Calculated properties

According to r²SCAN+rVV10, the band of the O-H stretch of weakly hydrogen-bonded OH bonded to Si (the highest in wavenumber of 3 such; 2 modes per cell) at the reacting site after the step Hf-O-H* + ZrCl4 → Hf-O-ZrCl3* + HCl (earlier: HfCl4 binds at O-H and loses Cl as HCl, then H2O replaces the grafted group's Cl with OH, releasing HCl (three times)) on α-cristobalite SiO2(101) with 4.9 single silanols per nm² (1.6 nm² cell) (remark: such values missed their lab check in r2SCAN+rVV10; the product may have lower forms) has a harmonic wave number of the lowest-energy mode in the band of 3748 cm^-1 and a harmonic wavenumber of the highest mode in the band of 3778 cm^-1. At the r²SCAN+rVV10 level, the band of the antisymmetric deformation of GeH3 bonded to Ge (2 modes per cell) at the reacting site after the step Ge2H6(g) → Ge2H5* + H* (at the two atoms of one dimer (bare Ge and bare Ge)) on otherwise H-terminated Si(001)-2×1 (A_cell = 2.4 nm²) (remark: the product may have lower forms) shows a harmonic wave number of the lowest-energy mode in the band of 875 cm^-1, a harmonic wavenumber of the highest mode in the band of 882 cm^-1, a ν̃_harm (E ⊥ surface) of 880 cm^-1 and an ω_harm (E ∥ surface) of 875 cm^-1. At the r²SCAN+rVV10 level, the band of the bend of OH bonded to Ga and In (mixed with the C-C stretch of CH3 bonded to C; the higher in wavenumber of 2 such; 2 modes per cell) at the reacting site after the step O-H* + Si(OEt)4 → O-Si(OEt)3* + EtOH on amorphous InGaZnO4 with 6.9 OH per nm² (1.2 nm² cell) (remark: such values missed their lab check in r2SCAN+rVV10; one small patch, and a learned potential made the glass; the product may have lower forms) shows a harmonic wave number of the lowest-energy mode in the band of 948 cm^-1 and a harmonic wavenumber of the highest mode in the band of 954 cm^-1. According to r²SCAN+rVV10, the band of the Si-N stretch of NH2 bonded to Si (mixed with the motion of the slab's own bonds; 4 modes per cell) at the reacting site after the step Mo(CO)6 → Mo(CO)5* + CO on (0001) surface of β-Si₃N₄ bearing 6.0 NH₂ and 6.0 NH per square nanometer (A_cell = 1.5 nm²) (remark: such values missed their lab check in r2SCAN+rVV10; the product may have lower forms) has a harmonic wave number of the lowest-energy mode in the band of 823 cm^-1 and a harmonic wavenumber of the highest mode in the band of 863 cm^-1.